Formula, Case, Theory, Remark, Result
the reaction Al(CH3)2F* → Al(CH3)F* + CH3* on Al-terminated D023-ZrAl3(110), -, rev-vdW-DF2, this method puts whole depositions too far uphill, reaction energy for separately adsorbed reactants and products -0.02 eV
the reaction CH3OH* → CH3* + OH* on Rh(111) precovered with 1.9 (MeCp) per nm², 1.57 nm² cell, r²SCAN+rVV10//rev-vdW-DF2, not checked against measurements; the slab's lower magnetic state isn't used, reaction energy for separately adsorbed reactants and products -0.40 eV
conversion of adsorbed Hf(NH3)F2 to adsorbed Hf(NH2)(HF)F on the Hf/N-terminated HfN(100) surface, -, RPBE//rev-vdW-DF2, this method puts whole depositions too far uphill, reaction energy for separately adsorbed reactants and products 1.51 eV
a-Hf2Si2O5N2, "reaction Si-O + HCl → Si-Cl + H-O of one molecule with one Si-O bond, arithmetic mean across 3 typical bonds", PBE0-D3(BJ) on r²SCAN+rVV10 geometries, the same calculation in r2SCAN+rVV10 missed its lab check on reaction energies; a learned potential made the glass; the search is unsure in glasses with a metal; many such bonds gave no path; at some sites the attacked bond doesn't fully break, E(product) − E(empty glass) − E(free molecule) 1.99 eV